Computed values

1. NiTa3B4H (space group Pmmm, #47): r²SCAN average volume per atom 9.4 Å^3/atom
2. MnAg2O2 (space group C2/m, #12): HSE computed energy gap 0.00 eV